Calculated properties

| Crystal | Symmetry | System | Method | Remark | Result |
|---|---|---|---|---|---|
| TiSi | No. 62 | K-on-Ti substitution | PBEsol on r2SCAN geometries | not checked against measurements | dissolution energy of K with elemental bulk K and Ti as reference states 6.00 eV |
| H-passivated AlN(0001) (2×2) surface with N adatoms | - | reaction GaCl3(g) + H* → GaCl2* + HCl(g) (exchange with a surface group; the molecule's Cl atom bonds to the surface group's H atom, and the rest of the molecule stays on the surface) at a surface N adatom, periodic surface cell, 1.00 nm² | rev-vdW-DF2//r2SCAN+rVV10 | not checked against measurements | adsorption energy before reaction, E(adsorbed) − E(separated) -1.43 eV; energy of the separated products relative to the separated reactants 0.29 eV |
| 2H-WS$_2$ | P6$_3$/mmc, #194 | Ta-vacancy pair (Ta$_\text{W}$–v$_\text{S}$), 2H polytype, at the measured lattice, charge -1, atom: Ta with 5 S at 2.41 to 2.44 Å and 2 W at 3.04 Å, part of the defect | HSE06 ΔSCF on r2SCAN geometries | such values missed their lab check, which had only other elements; the frozen core may make Ta's shifts 10 to 20% too large | Ta 4f core-level shift with respect to Ta_W in the -1 charge state 0.08 eV |
| α-cristobalite SiO2(101) with 4.9 single silanols per nm² | - | band of the C-C stretch of CH bonded to two C and Ru (mixed with the bend of CH bonded to two C and Ru; the higher in wavenumber of 2 such; 2 modes per cell) at the reacting site before the step O-Ru(C5H5)* + H2O + H2O → O-Ru(OH)* + CpH + H2O (earlier: RuCp2 binds at O-H and loses Cp as CpH), 1.6 nm² cell | DFT (PBEsol) | not checked against measurements | surface-normal component of the infrared intensity per cell 0.4 km/mol |
| H$_2$O on the Ir(211) surface at a hexafluoroacetylacetonate precoverage of 1.6 nm⁻² | - | 1.82 nm² cell, hfac: hexafluoroacetylacetonate | optB88-vdW//rev-vdW-DF2 | the same calculation in rev-vdW-DF2 missed its lab check on clean surfaces | adsorption energy (negative values indicate binding) -1.03 eV |
| amorphous oxide of Ga and Zn in the atomic ratio 1:1 | - | O atom (neighbours Ga at 1.80 Å (which has 4 O), Zn at 1.98 Å (4 O), Ga at 2.02 Å (5 O)), non-defective cell, melt-quench realization 6, spectrum broadened by 1 eV, photon energies calibrated using the experimental ZnO peak | r2SCAN with a full core hole | such values missed their lab check; a learned potential made the glass | onset energy of the oxygen K-edge NEXAFS spectrum at the 0.25 Mb level 531.89 eV; center of mass of the O K-edge XAS spectrum between 528 and 548 eV 538.58 eV; energy position of peak 1 of 3 in the O K-edge X-ray absorption near-edge structure 535.2 eV; hν at the 2nd of 3 O K-edge absorption maxima 538.0 eV; O K-edge absorption peak energy (3rd of 3 peaks) 541.2 eV |
| ZrS$_2$ under HfSSe (Se-Hf-S from the bottom), AbC BaC-stacked bilayer | - | bottom-up stacking notation, uppercase anions, strained into a commensurate 1×1 cell | r2SCAN+rVV10 | not checked against measurements | E$_{VBM}$(Γ) − E$_{vac}$ (top side) -6.113 eV; fraction of the VBM state localized on layer 1 from the bottom 0.00 %; fraction of the VBM state localized on layer 2 from the bottom 100 %; E$_{CBM}$(M) − E$_{vac}$ (top side) -5.267 eV; layer 1 contribution to the CBM (layers counted from the bottom) 99 %; layer 2 contribution to the CBM (layers counted from the bottom) 1 % |
| RuCl4 adsorbed on Ru/Si-terminated CsCl-type RuSi(110) precovered with 6.2 Cl per nm² | - | 0.97 nm² cell | rev-vdW-DF2 | this method missed its lab check on clean surfaces; the surface itself rearranges; the layer rearranges into a higher form than its reference, and a lower one may exist; an adsorbed state may be short-lived; the search may have missed a lower arrangement of the layer | adsorption energy (negative values indicate binding) -2.20 eV; adsorption energy difference from the bare surface (positive if weaker) 2.15 eV |
| 4-layer GaSe slab stacked AbbA BccB AbbA BaaB from bottom to top | - | stacking order: bottom → top, anions: uppercase | HSE06 on r2SCAN+rVV10 geometries | not checked against measurements | valence band edge relative to the vacuum level above the top surface (at 0.08 of the distance from Γ to M) -5.725 eV; fraction of the VBM state localized on layer 1 from the bottom 14 %; fraction of the VBM state localized on layer 2 from the bottom 37 %; fraction of the VBM state localized on layer 3 from the bottom 35 %; fraction of the VBM state localized on layer 4 from the bottom 13 %; vacuum-aligned CBM at the Gamma point (top-side vacuum reference) -3.599 eV |
| non-crystalline In–Ga–Zn oxide with [In]:[Ga]:[Zn] = 1:1:2 | - | Zn atom (bonded to 4 O; 2.86 Å from the defect) at interstitial H (charge -1; as a hydroxyl; nearest metals Zn at 2.4 Å, In at 2.6 Å, In at 2.7 Å, Ga at 2.9 Å and Zn at 2.9 Å) | HSE06 on r2SCAN geometries | such values missed their lab check; a learned potential made the glass; it may ionize in a larger cell; metals trap two of the electrons, and in HSE06 such forms are almost never as stable as charge +1; includes a lasting rearrangement of the glass | QCC C_Q for Zn-67 23.5 MHz |
| a-InGaZnO$_4$ model prepared by cooling at 3 K/ps | - | Zn atom (neighbours O at 2.02, 2.06, 2.07 and 2.12 Å; H at 1.72 Å; nearest metal Zn at 2.82 Å; 1.72 Å from the defect) at an O vacancy with one H 4.4 Å away (charge +1; as H on metal; the missing O was bonded to 2 Ga and 1 Zn; the metals nearest to the vacant site are Ga at 1.8 Å, Ga at 2.0 Å, Zn at 2.7 Å, Zn at 2.9 Å and Zn at 3.2 Å) | HSE06 ΔSCF on r2SCAN geometries | not checked against measurements; a learned potential made the glass; without the cell's charged background, about 0.2 eV higher per unit of positive charge | core-electron binding energy shift ΔCEBE of Zn 2p from the Zn mean in the defect-free film -0.12 eV |
| Ru(CO)$_5$* + O* -> Ru(CO)$_4$* + CO$_2$* on Ru (0001) | - | - | rev-vdW-DF2 | this method puts whole depositions too far uphill; a ligand is bound by another atom than usual | reaction energy for separately adsorbed reactants and products 1.17 eV |
| decomposition of AlCl3* to AlCl2* + Cl* on Al/Ir-terminated IrAl(110) preloaded with 7.8 Cl/nm² | - | supercell area of 1.02 nm² | harmonic transition-state theory on r2SCAN+rVV10//rev-vdW-DF2 | the same calculation in rev-vdW-DF2 missed its lab check on clean surfaces' barriers; an adsorbed state may be short-lived; it may split as it lands; the layer rearranges into a higher form than its reference, and a lower one may exist; only an estimate, as no saddle converged; may be too fast, as any rise to the separated fragments isn't counted; the reactant is unbound in this method, so this means little | log10 k$_f$(200 °C) in s⁻¹ 8.1; log10 k$_f$(300 °C) in s⁻¹ 8.9; log10 k$_f$(400 °C) in s⁻¹ 9.4 |
| non-crystalline In–Ga–Zn oxide with [In]:[Ga]:[Zn] = 5:1:6 | - | Zn atom (neighbours O at 1.94, 2.01 and 2.10 Å; H at 1.58 Å; nearest metal Zn at 2.73 Å; 1.58 Å from the defect) at interstitial H (charge -1; as H on metal; nearest metals Zn at 1.6 Å, In at 2.6 Å, Zn at 2.7 Å, Ga at 3.1 Å and Zn at 3.1 Å) | HSE06 ΔSCF on r2SCAN geometries | not checked against measurements; a learned potential made the glass; usually not the lowest form at this charge; includes a lasting rearrangement of the glass; without the cell's charged background, about 0.2 eV higher per unit of positive charge | core-electron binding energy shift ΔCEBE of Zn 2p from the Zn mean in the defect-free film 0.15 eV |
| gaseous Co(CO)2(NO)(thf) | - | name: dicarbonyl(nitrosyl)(tetrahydrofuran)cobalt | binary-encounter-Bethe (BEB) theory on Hartree-Fock orbitals with an ωB97M-V threshold | not checked against measurements; its ionization threshold is unsure; Hartree-Fock's electronic state differs from DFT's, so it's rougher; spin-contaminated | maximum total ionisation cross section by electron impact 21.0 Å²; energy of the electron-impact ionisation cross-section maximum 95 eV |
| stibnite Sb$_2$S$_3$ | - | interstitial Zn atom (Zn$_\text{i}$) | hybrid DFT (HSE06) | a lower state may be missing; this method missed its lab check | (+2/0) thermodynamic transition level above the valence band edge 1.10 eV; (+2/0) thermodynamic transition level below the conduction band edge 0.73 eV |
| non-crystalline In–Ga–Zn oxide with [In]:[Ga]:[Zn] = 1:3:2 | - | metal atom (of those within 4 Å) whose 1s level changes most at an O vacancy (charge +2) | r2SCAN ΔSCF | not checked against measurements; a learned potential made the glass; without the cell's charged background, about 0.2 eV higher per unit of positive charge; some sites include a lasting rearrangement of the glass | Zn 2p binding energy minus its mean value in the defect-free film (averaged over 13 Zn sites) 0.32 eV; minimum Zn 2p core-level binding-energy shift over 13 Zn sites (relative to the Zn mean in the defect-free film) -0.57 eV; XPS binding-energy shift of Zn 2p from the zinc average in the defect-free film (highest value among 13 sites where the probed atom is Zn) 1.22 eV; mean shift in Zn 2p core-electron binding energy (ΔCEBE) across the 4 sites whose first coordination shell is 3 O, measured from the Zn average in the defect-free film 0.79 eV; mean shift in Zn 2p core-electron binding energy (ΔCEBE) across the 7 sites whose first coordination shell is 4 O, measured from the Zn average in the defect-free film 0.04 eV |
| c-BN | - | Mn dopant on a B site (Mn$_\text{B}$), net magnetization 4 μB (q = 0), 5 μB (q = -1) | DD-r2SCAN | - | (0/−1) thermodynamic transition level above the valence band edge 3.15 eV; (0/−1) thermodynamic transition level below the conduction band edge 3.53 eV |
| amorphous HfAl2O5 | - | one H2 molecule, at one cell's lowest site, centred 2.27 Å from the nearest atom of the undisturbed glass, closest contact H to O 2.03 Å, at rest | r2SCAN+rVV10 | a learned potential made the glass; for the intact gas, which may also react with the glass | harmonic vibrational frequency of the guest's highest mode with the glass atoms frozen 4220 cm⁻¹; 2nd highest guest harmonic frequency in the frozen-host approximation 890 cm⁻¹; rigid-host harmonic frequency ω of guest mode 3 (in descending order of frequency) 630 cm⁻¹; 4th highest harmonic normal-mode frequency of the gas species with the glass network fixed 570 cm⁻¹; 5th highest harmonic normal-mode frequency of the gas species with the glass network fixed 530 cm⁻¹; 6th highest harmonic normal-mode frequency of the gas species with the glass network fixed 350 cm⁻¹ |
| vacant O site near the junction of GeO$_2$ with the (001) surface of Ge | - | 0.6 Å into the amorphous GeO2 from interface 1, total charge 0, reaction: among the atoms of Ge-Ge + NH3, a step that breaks N-H and forms Ge-H | r2SCAN+rVV10 | one path at one site in one model; an end point may not be fully relaxed; the path dips below its start; not checked against measurements | ΔE$_{IS}$ vs. neutral site + NH$_3$(g) -0.87 eV |
| CH$_3$OH on the Rh(111) surface at a hexafluoroacetylacetonate precoverage of 1.3 nm⁻² | - | 1.57 nm² cell, hfac: hexafluoroacetylacetonate | RPBE//rev-vdW-DF2 | the same calculation in rev-vdW-DF2 missed its lab check on clean surfaces; the clean surface's cell may differ in width | adsorption energy difference from the bare surface (positive if weaker) -0.32 eV |
| bare (111) surface of bixbyite In$_2$O$_3$ | - | band of the Hf-Cl stretch of Cl bonded to Hf (the lower in wavenumber of 2 such; one mode per cell) at the reacting site after the step HfCl4 → HfCl3* + Cl*, supercell cross-section 1.8 nm² | rev-vdW-DF2 | the product may have lower forms | d$_{avg}$ of the bonds involved in the stretching mode 2.367 angstrom |
| Al(CH$_3$)$_3$ adsorbate on Al-terminated Al$_3$Ta(110) bearing 8.6 Cl atoms nm⁻² | - | cell cross-section 1.4 nm^2 | r2SCAN+rVV10//rev-vdW-DF2 | the same calculation in rev-vdW-DF2 missed its lab check on clean surfaces; the surface itself rearranges; the layer rearranges into a lower form than its reference; the layer has a lower arrangement that the search missed; may include a further rebuilding of the surface | adsorption energy (negative values indicate binding) -0.57 eV |
| non-crystalline In–Ga–Zn oxide with [In]:[Ga]:[Zn] = 3:2:1 | - | In atom (bonded to 5 O at 2.08 to 2.18 Å), quenched sample no. 6, free of defects | HSE06 on r2SCAN geometries | such values missed their lab check, which had only other elements; a learned potential made the glass | ¹¹⁵In C_Q -100 MHz |
| surface-fluorinated ($\bar{1}$11)-oriented monoclinic HfO$_2$ (fluorine areal density 18.3 nm⁻²) | - | surface O atom (bonded to 2 Hf; 3.5 Å below the adsorbate-free surface's top heavy atom) beside intact adsorbed Si(OEt)4, adsorption density 0.76 nm⁻² | PBEsol ΔSCF on r2SCAN+rVV10 geometries | its lab check passed, but had no case like this; the surface is metastable, as it has a lower form; a bond of the surface opens | O 1s core-level binding energy (CLBE, from the surface's pre-adsorption vacuum level, aligned to one measured peak) 536.86 eV; O 1s core-level shift with respect to the substrate line -0.97 eV |
| non-crystalline In–Ga–Zn oxide with [In]:[Ga]:[Zn] = 2:1:2 | - | Zn atom (neighbours O at 1.97, 1.98, 2.09 and 2.39 Å; H at 1.70 Å; nearest metal In at 3.07 Å; 1.7 Å from the defect) at interstitial H (charge -1; as H on metal; nearest metals Zn at 1.7 Å, Zn at 1.8 Å, In at 3.0 Å, Ga at 3.0 Å and In at 3.2 Å) | HSE06 on r2SCAN geometries | such values missed their lab check; a learned potential made the glass; usually not the lowest form at this charge | QCC C_Q for Zn-67 26.3 MHz; asymmetry η$_Q$ of the quadrupole coupling tensor 0.70 |
| amorphous Ga-Zn oxide (Ga:Zn = 1:2) | - | Zn atom (neighbours O at 1.87, 1.96, 2.05 and 2.07 Å; nearest metal Ga at 2.89 Å; 2.5 Å from the defect) at interstitial H (charge +1; as a hydroxyl; nearest metals Zn at 2.5 Å, Zn at 2.5 Å, Zn at 2.5 Å, Zn at 2.8 Å and Zn at 2.8 Å) | r2SCAN ΔSCF | not checked against measurements; a learned potential made the glass; without the cell's charged background, about 0.2 eV higher per unit of positive charge | core-electron binding energy shift ΔCEBE of Zn 2p from the Zn mean in the defect-free film 0.55 eV |
| clean rutile GeO$_2$(110) | - | ordered monolayer of the carboxylic acid C19H38O2 (R-COOH → RCOO* + H*, R = octadecyl, H* on a surface anion), 4.2 molecules/nm², 3 per cell | rev-vdW-DF2 | this kind of calculation missed its lab check; sensitive to the slab's thickness | coating thickness t (highest atom of the surface before coating to highest atom of the monolayer, H ignored) 18.2 angstrom |
| added chlorine atom in amorphous Ru$_{72}$B$_{28}$ | - | in one cell, at the highest saddle of the easiest endless path, with nearby atoms B 1.82, Ru 2.24, Ru 2.25, Ru 2.30, Ru 2.51, Ru 2.76, Ru 2.79, Ru 2.87 Å away, without zero-point energy | DFT (r2SCAN) | not checked against measurements; a most stable site has a host atom moved to another place, and a lower one may have been missed; for H in metallic glasses such barriers are mostly above the measured ones; a learned potential made the glass | activation barrier for diffusion 2.45 eV |
| SiCl4 adsorbed on Ni-terminated δ-Ni2Si(100) (axes b < a < c) precovered with 15.3 Si per nm² | - | 1.05 nm² cell | rev-vdW-DF2 | - | net atoms-in-molecules (AIM) charge of the adsorbate -0.05 e; change in surface work function after adsorption -0.17 eV; highest-frequency harmonic mode of the adsorbate 595 cm⁻¹ |
| reaction Ni(CH2CHCH2)(Cp)* → Ni(CH2CHCH)(Cp)* + H* on Si-terminated NiSi2(111) precovered with 5.2 I per nm² | - | cell cross-section 1.15 nm^2 | rev-vdW-DF2 | this method missed its lab check on clean surfaces' barriers; the barrier may be too high, as the path starts above the reactants' lowest state; the barrier may be too low, as DFT didn't follow the whole path | E$_{TS}$ − E$_{IS}$, with the adsorbed reactant as initial state 0.87 eV |
| amorphous GeSe | - | reaction Ge-Se + HF → Ge-F + H-Se of one molecule with one Ge-Se bond, at one 2.37 Å bond picked as typical, with the attacked Ge bonded to 2 Se and 2 Ge, and the leaving Se to 2 Ge at an angle of 107° to the bond, at the transition state | r2SCAN+rVV10 | a learned potential made the glass | Bader charge on the attacked Ge atom 0.69 e; partial charge (Bader) on the leaving Se -0.21 e; atoms-in-molecules (AIM) net charge of the molecule's fluorine -0.81 e; AIM charge on the hydrogen atom being transferred -0.01 e |